DFT results

[hybrid DFT (HSE06)] trigonal magnesium niobium oxide (Mg4Nb2O9) (P3): density = 4.354 g/cm³, mean distance to the nearest neighbour = 1.953 Å, lattice constant a = 5.151 Å, lattice constant c = 14.17 Å
[DFT (r2SCAN)] La2Y4Li5Au (I4/mmm): density = 4.572 g/cm³, mean distance to the nearest neighbour = 3.205 Å, lattice constant a = 5.168 Å, lattice constant c = 23.52 Å, mean distance from the Au site to its 8 nearest neighbours = 3.123 Å
[DFT (r2SCAN)] monoclinic ordered Nb0.3Ta0.7 (C2/m): density = 14.21 g/cm³, mean distance to the nearest neighbour = 2.849 Å, lattice constant a = 14.02 Å, lattice constant b = 4.674 Å, lattice constant c = 5.726 Å, β of the conventional cell = 105.7 °
[DFT (r2SCAN)] tetragonal SrGeS2 (P4/mmm): density = 3.862 g/cm³, mean distance to the nearest neighbour = 2.885 Å, lattice constant a = 4.089 Å, lattice constant c = 5.770 Å, mean distance from the Sr site to its 6 nearest neighbours = 2.889 Å
[DFT (r2SCAN)] monoclinic In3BP2Sb2 (Pm): density = 5.882 g/cm³, mean distance to the nearest neighbour = 2.379 Å, lattice constant a = 6.545 Å, lattice constant b = 3.191 Å, lattice constant c = 9.101 Å, β of the conventional cell = 101.1 °
[hybrid DFT (HSE06)] orthorhombic cesium potassium hafnium sulfide (Cs2K2HfS4) (C222): density = 2.598 g/cm³, mean distance to the nearest neighbour = 2.802 Å, lattice constant a = 7.407 Å, lattice constant b = 14.71 Å, lattice constant c = 7.638 Å, mean distance from the K site to its 4 nearest neighbours = 3.115 Å
[DFT (r2SCAN)] monoclinic Zn2Ge2As3P (C2): density = 5.053 g/cm³, mean distance to the nearest neighbour = 2.386 Å, lattice constant a = 12.40 Å, lattice constant b = 5.626 Å, lattice constant c = 5.605 Å, β of the conventional cell = 116.6 °
[DFT (r2SCAN)] rhombohedral HgSnSTe (R3m): density = 7.565 g/cm³, mean distance to the nearest neighbour = 2.935 Å, lattice constant a = 4.251 Å, lattice constant c = 40.31 Å, mean distance from the Hg site to its 6 nearest neighbours = 3.006 Å